Simulation summary

At the r²SCAN+rVV10 level, an F atom (bonded to 2 Zr of the surface) of reacted XeF2 (split into Xe (on Zr) and 2 × F (on Zr)) on bare monoclinic-phase ZrO2 (-111) substrate (coverage 0.75 × 10¹⁴ cm⁻²) (remark: other products may be lower) shows a shortest bond length F-Zr (to the surface) of 2.02 Å, a longest bond length F-Zr (to the surface) of 2.40 Å and a height above the adsorbate-free surface's top heavy atom of 0.2 Å.